Relaxed structures from a DFT study of the gas-phase protolysis MoI4 + N2H4 → Mo(NH2NH)I3 + HI

They can include metastable forms and fragments. Learned potentials proposed many of the starting structures.

A free molecule (3 H, 3 I, 1 Mo and 2 N atoms, triplet), relaxed in ωB97X-D3(BJ):
9
pbc="F F F"
Mo 0.337 0.167 0.864
I 2.049 -1.748 1.124
I -0.495 0.602 3.274
I 1.362 2.455 0.252
N -1.118 -0.368 -0.255
H -2.007 0.047 -0.508
N -0.1 -0.336 -1.224
H -0.133 0.422 -1.896
H 0.105 -1.241 -1.631

A free molecule (3 H, 3 I, 1 Mo and 2 N atoms, singlet), relaxed in ωB97X-D3(BJ):
9
pbc="F F F"
Mo 0.351 0.089 0.868
I 1.164 -2.352 1.002
I -0.686 0.379 3.216
I 2.26 1.797 0.603
N -1.08 0.398 -0.37
H -1.98 -0.057 -0.475
N -0.069 -0.018 -1.257
H 0.213 0.701 -1.914
H -0.172 -0.937 -1.673

The reactants' complex (4 H, 4 I, 1 Mo and 2 N atoms, triplet), relaxed in ωB97X-D3(BJ):
11
pbc="F F F"
Mo -0.641 0.861 -0.076
I 0.783 1.238 -2.336
I -1.603 -0.143 2.238
I -2.897 0.738 -1.291
I 0.019 3.116 0.953
N 0.095 -1.152 -0.297
H -0.316 -1.886 0.273
H 0.451 -1.444 -1.203
N 1.047 -0.377 0.432
H 1.915 -0.254 -0.084
H 1.147 -0.697 1.391
